Calculated properties

DFT (r2SCAN) gives orthorhombic La<sub>3</sub>Ga<sub>11</sub> [Immm] a volume of 20.6 Å3/atom. r2SCAN+U+rVV10 predicts that hexagonal rubidium cobalt trichloride [P6<sub>3</sub>/mmc] has a splitting between the top valence band and the next same-spin band of 0.00 eV. DFT (r2SCAN) gives rhombohedral Ti<sub>3</sub>Ru<sub>4</sub>Ga [R-3m] a ρ × λ (worst axis) of 15.1 ×10⁻¹⁶ Ω m². DFT (r2SCAN) gives tetragonal La<sub>2</sub>Ag<sub>3</sub>AuZn<sub>4</sub> [P-4m2] a La 5d partial density of states at the Fermi level per eV per La atom of 1.84, a La 4f partial density of states at the Fermi level per eV per La atom of 0.15, an Ag 4d partial density of states at the Fermi level per eV per Ag atom of 0.052, an Au 5d partial density of states at the Fermi level per eV per Au atom of 0.072 and a Zn 3d partial density of states at the Fermi level per eV per Zn atom of 0.009. r2SCAN+rVV10 gives TaNiTe2 [P3m1] a NN Ni–Ta separation of 2.49 Å and a NN Ni–Te separation of 2.54 Å. r2SCAN+rVV10 predicts that Sr4SeS3 [Pm-3m] has a pressure coefficient of the band gap dE_g/dP of -40.0 meV/GPa, a computed band gap volume deformation potential of 2.09 eV, a computed dE_g^dir/d ln V of 2.09 eV and a bulk modulus (K) of 52.2 GPa. DFT (r2SCAN) predicts that BaIr2In3 [Cmcm] has a perceptual lightness L* of 74, a color coordinate a* of -1, a CIELAB b* of 10 and a C* of 10. DFT (r2SCAN) gives orthorhombic Hf<sub>3</sub>GeAs<sub>2</sub> [Immm] an average Bader volume of Hf of 14.3 Å3, an average Bader volume of Ge of 24.9 Å3 and an average Bader volume of As of 25.3 Å3.